Simulation summary

r²SCAN shifted to the HSE06 gap gives Ba2CuO2F2 (I4/mmm) a long-wavelength refractive index of 1.96, an electronic part of the relative permittivity (εel) of 3.83, a n(589 nm) of 2.07, a double refraction at long wavelengths of 0.313, a birefringence value (Δn) at λ = 589 nm of 0.442 and an Abbe coefficient of 9.5.

r²SCAN+rVV10 shifted to the HSE06 gap gives Na2Pd(OH)6 (P-3) a long-wavelength refractive index of 1.84, an electronic part of the relative permittivity (εel) of 3.39, a n(589 nm) of 1.89, a double refraction at long wavelengths of 0.048, a birefringence value (Δn) at λ = 589 nm of 0.053 and an Abbe coefficient of 21.